compound	case	functional	remark	anharmonic wavenumber ν̃_anh (Morse approximation) [cm^-1]
Q³ α-cristobalite SiO2(101) surface (4.9 SiOH nm⁻²)	band of the O-H stretch of weakly hydrogen-bonded OH bonded to Si (the higher in wavenumber of 2 such; 3 modes per cell) at the reacting site before the step O-H* + Hf(OMe)4 → O-Hf(OMe)3* + MeOH, 1.6 nm² cell	r2SCAN+rVV10	such values missed their lab check in r2SCAN+rVV10; rough for a hydrogen-bonded group	3582